First-principles data

PET-MAD-S 1.6 (machine-learned potential) run on As1 S1 Sb1 Sc2 Te5, isolated sheet finished: energy of mixing from Sc2Sb2STe5 and Sc2As2STe5 as such sheets = 5.502 meV/atom